First-principles data

## SrSnN2 [P4/nmm], (100) surface, 8.0 Å film
TPSS results
EA: 3.4 eV

## (11-20) Ni1 Pd1 surface [R-3m, No. 166], 8.1 Å thick film
MEAM (force field) results
surface energy σ: 1.6 J m⁻²

## (0 1 0) Pt1 Si2 Ti1 surface [Pmc21, No. 26], 13.3 Å thick film
DFT-PBE results
mean NN distance: 2.494 Å
separation of the film's two opposite outermost atomic planes: 11.84 Å
min. internuclear distance: 2.404 Å

## TaNbN2 [Imm2], (100) surface, 7.2 Å film
DFT (LDA) results
remark: doubtful: it includes the strain energy of another functional's geometry
surface energy σ: 4.0 J m⁻²